HSE06 gives Y4BiSb3 in Cmmm (at 1 GPa) a calculated band gap of 0.00 eV.

rev-vdW-DF2 predicts that NbS2 in R-3m (-1% uniaxial strain along [11-20]) has a density of states within about 0.2 eV of the Fermi level of 0.600 states/eV per atom, a mean Fermi velocity of 4.322 10⁵ m/s, an energy relative to the unstrained cell of 0.785 meV/atom and a uniaxial stress, positive in tension of -1.472 GPa.

PBEsol gives Ag6AsPS6 in R3 (at 1 GPa) a mean electron effective mass of 0.46 m_e.

rev-vdW-DF2 predicts that ordered CrGaSe0.5S2.5 in Cm (spins ferromagnetic) has a net magnetic moment of 0.60 μB/atom.

vdW-DF2 gives CH8N4O4S in P-1 a calculated band gap of 5.23 eV.

r2SCAN gives NbRuIr2 in P4/mmm (remark: doubtful: differences from other cells or methods may come from unequal k-meshes, smearings or other settings) an elastic constant C44 of 245.1 GPa.

BEEF-vdW gives MgAlAsSe in R3m a hole mass (harmonic mean over directions) of 0.269 m_e.

PBEsol gives ordered SbGaS0.5Te2.5 in Cm a volume of 33.0 Å³/atom.

RPA@r2SCAN gives CrHfF6 in I4/mmm (spins ferromagnetic) a formation energy of -3.42 eV/atom.

r2SCAN-L gives SbInPAs in R3m (remark: doubtful: the cells may differ in a second way, such as a distortion that only some of them made, so their differences needn't come from the stated change) a density of states within about 0.2 eV of the Fermi level of 0.126 states/eV per atom.

SCAN predicts that Mg2Cu3Si in R-3m has a density of states within about 0.2 eV of the Fermi level of 0.241 states/eV per atom.

rVV10 gives CCl3F3Si in C2/m (at 2 GPa) a hole mass (harmonic mean over directions) of 2.072 m_e.